HSE06@PBE gives lithium niobate [#12] a calculated energy band gap of 5.6 eV. Experimentally, LiNbO3 (R3c) has a band gap of 4.0 eV (approximate).
DFT-PBE gives InNO₃ [#160] a ΔHf of -0.6 eV/atom.
rev-vdW-DF2 predicts that Fe₂Si₃ [#116] has a calculated energy band gap of 0.3 eV.
PET-MAD-S 1.6 (machine-learned potential) gives SrCaHf2O6 [I-42m] (-3.6% biaxial strain in the (001) plane) an elastic strain energy of 36.44 meV/atom and an average in-plane normal stress (+ tensile, − compressive) of -12.97 GPa.